Calculated properties

NbWSi4N8 (space group Pmma) was studied in r²SCAN, where its E_f equals -1.1 eV atom⁻¹.